ordered Mo₀.₇₅W₀.₂₅Se₀.₂₅S₁.₇₅ (space group Cm) | r2SCAN+D3(BJ)-ATM (remark: doubtful: it includes the strain energy of another functional's geometry) | mixing enthalpy with respect to Imm2 Mo₃WS₈ and Imm2 Mo₃WSe₈: -0.206 meV atom⁻¹
ordered Mo₀.₇₅W₀.₂₅SeS (space group Cm) | GFN1-xTB (tight binding) (remark: doubtful: it includes the strain energy of another functional's geometry) | mixing enthalpy with respect to Imm2 Mo₃WS₈ and Imm2 Mo₃WSe₈: -21.31 meV atom⁻¹